First-principles data

## α-quartz SiO2(0001) with 9.7 geminal silanols per nm², after adding 5.6 HCl per nm², one impact of a neutral 25 eV Ar atom, incident along the normal, on a line that passes 1.41 Å from Cl 2.6 Å above the top and 1.92 Å from H 2.7 Å above the top, slab at 0 K, depths below the host's highest atom, negative above it
r2SCAN molecular dynamics results
remark: the total energy wasn't well conserved; one trajectory, not a mean
potential energy change at 1.2 fs: 0.00 eV
potential energy change at 7.1 fs: 0.11 eV
potential energy change at 13 fs: 0.88 eV
potential energy change at 19 fs: 3.72 eV
potential energy change at 24.1 fs: 5.79 eV
potential energy change at 26.7 fs: 5.13 eV

## attack by H2F3⁻(aq) on the SiON model cluster Si(NH2)(OH)2-OSiH3 with rupture of the Si–O bond, extra explicit waters: 3, etchant: 1 M, mechanism: associative
LC-ωPBE-D3(BJ)/SMD//B3LYP-D4 results
remark: this method missed its lab check
ΔG(INT3, adduct) vs. separated reactants at 25 °C: -22.5 kJ/mol
relative Gibbs energy of TS4 (Si-O bond breaking, 25 °C, separated reactants set to zero): -0.5 kJ/mol
ΔG(separated reactants → product complex) at 25 °C: -34.9 kJ/mol

## the reaction Si3H8* → SiH3SiH2SiH2* + H* on Co/Si-terminated CoSi(100) precovered with 3.4 CH2CHCH2 per nm², 1.17 nm² cell
RPBE//rev-vdW-DF2 results
remark: the layer rearranges into a higher form than its reference, and a lower one may exist; the top lies below the separated reactants or products
activation barrier for the back reaction starting from separately adsorbed products: -0.04 eV
transition-state energy relative to the gas-phase reactant: 0.42 eV

## amorphous In-Zn mixed oxide with a molar In-to-Zn ratio of 2:1, O atom (bonded to 4 In at 2.07 to 2.29 Å), pristine, quenched model 3
DFT-r2SCAN results
remark: such values missed their lab check; a learned potential made the glass
¹⁷O C_Q: -2.46 MHz
η (EFG): 0.57

## ZrHCl3* + H* ⟶ ZrCl3* + H2* on the Al-terminated (110) slab of ZrAl3 in the D0₂₃ structure
harmonic transition-state theory on optB88-vdW//rev-vdW-DF2 results
remark: the same calculation in rev-vdW-DF2 missed its lab check on barriers; a stray imaginary mode, so a lower structure may lie near; no saddle was found on the path
log10 of the forward reaction rate per site in s⁻¹ at unit coverages and 200 °C: 5.7
log10 of the forward reaction rate per site in s⁻¹ at unit coverages and 300 °C: 7.8
log10 of the forward reaction rate per site in s⁻¹ at unit coverages and 400 °C: 9.4

## aqueous oxidation of the Si-Si bond of SiH2(NH2)-SiH3 (a cluster model of silicon-rich nitride) by HO2⁻, stepwise oxidative pathway, 1 M etchant, 3 added explicit waters
ωB97M-V/C-PCM//B3LYP-D4 results
remark: this method missed its lab check; probably overstates the barrier, as another protonated group would leave first
maximum Gibbs energy rise from the reactants or any on- or off-path minimum to a later transition state at 25 °C: 37.9 kJ/mol
log10 of the Eyring rate constant per bond (s⁻¹) at 25 °C and 1 M etchant: 6.1

## titanium(III) nitride [Fm-3m, no. 225], carbon trapped by the titanium vacancy
DFT-r2SCAN results
remark: not checked against measurements
base-10 logarithm of the number of vacancies per host atom needed to bind half of the carbon atoms at 100 °C: -15.9
base-10 logarithm of the number of vacancies per host atom needed to bind half of the carbon atoms at 400 °C: -8.7
base-10 logarithm of the number of vacancies per host atom needed to bind half of the carbon atoms at 800 °C: -5.4

## cubic diindium trioxide, Se_O, N↑ − N↓ equivalent to 1 μB at q = +1 and 0 μB at q = 0
HSE06 + one-dimensional multiphonon theory results
remark: one charge is never the lowest (negative U); other routes probably dominate; such values missed their lab check badly, and real capture can be far faster
direct multiphonon electron capture cross-section at 300 K, charge state +1: 4.2e-15 cm²
direct multiphonon electron capture cross-section at 150 K, charge state +1: 1.1e-14 cm²
direct multiphonon electron capture cross-section at 450 K, charge state +1: 2.4e-15 cm²
electron trapping coefficient at 300 K via direct multiphonon emission, trap charge state +1 prior to capture: 1.1e-07 cm³/s
Eσ for electron capture near 300 K, initial charge state q = +1: -0.04 eV

## Mg-Nb co-doped Pbcn HfO2 (3.12 cat.% Mg, 6.25 cat.% Nb), no applied stress, one SQS realization with cell contents Hf29Nb2MgO64
HSE06 on r2SCAN+rVV10 geometries results
remark: not checked against measurements
relative energy (polar Pca2_1 phase = 0): -14.7 meV per formula unit

## a shorted capacitor of wurtzite Zn0.67Mg0.33O (0001) between N-ended WN(0001) electrodes, 8 cation planes thick, ordered alloy with zigzag chains of the rarer cation, NiAs-type WN strained to fit the film, abrupt single-domain model
RPBE on r2SCAN+rVV10 geometries results
remark: the same calculation in HSE06 missed its lab check; an electrode reconstructed; carriers spilled into the film in r2SCAN+rVV10, so barriers and fields reflect a pinned band edge, not the interface
electron barrier Φe at the interface with negative bound polarization charge: 1.93 eV
electron Schottky barrier height with polarization pointing toward the interface: 1.44 eV
Φp (P pointing away from the interface): -0.07 eV
hole injection barrier at the electrode to which the polarization points: 0.42 eV

## amorphous In-Ga mixed oxide with a molar In-to-Ga ratio of 2:1, O atom (bonded to 2 In and 2 Ga; 2.52 Å from the defect) at an O vacancy holding one H (charge -1; as H on metal; the missing O was bonded to 2 In and 1 Ga; nearest metals Ga at 1.5 Å, In at 2.0 Å, In at 2.6 Å, In at 3.2 Å and Ga at 3.2 Å)
HSE06 on r2SCAN geometries results
remark: such values missed their lab check; a learned potential made the glass; it may ionize in a larger cell; metals trap two of the electrons, and in HSE06 such forms are almost never as stable as charge +1
¹⁷O C_Q: -2.40 MHz

## amorphous Si3N4 with 4.3 NH2 and 4.3 NH per nm², etch step (*N)2Si(OH)2 + H2O(g) + H2O(g) → (*N)Si(OH)3 + *NH + H2O(g) (H2O breaking the Si-N back bond, with a second H2O as the proton's relay; once the site has reacted with 1 H2O), at the Si that starts bonded to O at 1.63, O at 1.66, N at 1.75 and N at 1.79 Å, whose 1.75 Å bond breaks, 1.16 nm² cell
r2SCAN+rVV10 results
remark: not checked against measurements; its edge-sharing tetrahedra may be unusually reactive; one patch of a glass that a learned potential made; one site of one small amorphous model; the surface is metastable, as it has a lower form
E_rxn (non-interacting products minus non-interacting reactants): 0.40 eV
ΔE (separated reactants → adsorbed products): 0.03 eV